trigonal Y3Pd2Zn (P-3m1, No. 164) / DFT (PBEsol) (remark: without LO-TO splitting) / highest zone-center phonon: 168 cm⁻¹
rhombohedral Mg2Pb2SnS5 (R3m, No. 160) / DFT (PBEsol) (remark: without LO-TO splitting) / highest zone-center phonon: 315 cm⁻¹
AsNbO4 (P-1) / SevenNet-0+D3(BJ) (machine-learned potential) (remark: without LO-TO splitting) / highest zone-center phonon: 770 cm⁻¹
trigonal Ni2AgAl3 (P3m1, No. 156) / DFT (PBEsol) (remark: without LO-TO splitting) / highest zone-center phonon: 374 cm⁻¹
rhombohedral Mn3Fe2Co2 (R-3m, No. 166) / DFT (PBEsol) (remark: without LO-TO splitting) / highest zone-center phonon: 301 cm⁻¹
rhombohedral Ti4CuAl3 (R3m, No. 160) / PET-OMAD-S (machine-learned potential) (remark: without LO-TO splitting) / highest zone-center phonon: 320 cm⁻¹
tetragonal Ti3AuAl2 (P4/mmm, No. 123) / MACE-MPA-0 (machine-learned potential) (remark: without LO-TO splitting) / highest zone-center phonon: 304 cm⁻¹
BaZn2AsSb (P4/nmm) / DFT-LDA (remark: without LO-TO splitting) / highest zone-center phonon: 178 cm⁻¹
monoclinic In2Ga2S3Se3 (C2, No. 5) / DFT (PBEsol) (remark: without LO-TO splitting) / highest zone-center phonon: 317 cm⁻¹
monoclinic WTi3Mo2C6 (C2/m, No. 12) / DFT (PBEsol) (remark: without LO-TO splitting) / highest zone-center phonon: 727 cm⁻¹
monoclinic Pt4Cu3Al (C2/m, No. 12) / PET-OMat-S (machine-learned potential) (remark: without LO-TO splitting) / highest zone-center phonon: 298 cm⁻¹
CsLiZrF6 (P312) / PET-MAD-S 1.6 (machine-learned potential) (remark: without LO-TO splitting) / highest zone-center phonon: 570 cm⁻¹